Calculated properties

compound & space group & case & functional & remark & result \\
\hline
tetragonal YRuSi & P4/nmm & neutral interstitial Ru, 24-atom cell & SCAN+rVV10 & - & density of states within about 0.4 eV of the Fermi energy 0.572 states/eV per atom \\
monoclinic MgCd2Zn3O6 & Pm & Cu at the Cd position (site 1 of 2), 1 in 4 & r2SCAN & - & unit-cell parameter a 5.603 Å; b 3.327 Å; unit-cell parameter c 8.191 Å; doped-site bond distance d_avg, averaged over the 4 nearest neighbours 1.968 Å; relative change in volume per atom -3.541 % \\
tetragonal Ti2Mo2N3 & I4/mmm & neutral vacancy on the N sublattice (next to 2 Mo and 4 Ti), 35-atom cell & PBEsol & - & density of states within about 0.4 eV of the Fermi energy 0.434 states/eV per atom \\
orthorhombic HfCo6Ga5 & Cmmm & (010) surface, 6.1 Å film & r2SCAN & doubtful & density of states within about 0.2 eV of the Fermi energy 0.387 states/eV per atom; spin polarisation in the vicinity of the Fermi level -26.24 %; maximum local spin moment 1.622 Bohr magnetons \\
monoclinic Sc2GaAl5N8 & Cm & neutral vacancy on the Al sublattice (site 2 of 4), 64-atom cell, from the pure elements & MACE-MPA-0 (machine-learned potential) & - & formation enthalpy 6.6 eV \\
orthorhombic phosphorus pentabromide (PBr5) & Pbcm & neutral vacancy on the Br sublattice (site 1 of 4), 48-atom cell & PBEsol & - & average outward breathing displacement of the defect's nearest neighbours -0.161 Å; largest displacement magnitude among host-lattice atoms 0.168 Å \\
orthorhombic CaMgPd & Pnma & - & HSE06 & doubtful: it includes the strain energy of another functional's geometry & ΔHf -0.7 eV/atom \\
Sc2NiGa & - & (110)-oriented film, about 9 Å thick (on the ordered crystal's own axes), with Pd for the outermost Ni & vdW-DF-cx & - & density of states within about 0.2 eV of the Fermi energy 0.775 states/eV per atom \\